{"formula": "CuPt-ordered In0.5Al0.5P", "case": "tin-for-indium substitution (Sn_In), site fraction 1/7", "xc": "DFT (LDA)", "calculated largest gap near EF [eV]": 1.177, "calculated occupied-unoccupied gap [eV]": 0.000, "experiment": "In0.5Al0.5P (alloy, F-43m): smallest direct gap = 2.61 eV (film, 6e+17 carriers per cm³, p-type cladding layer in laser structure, photoreflectance)"}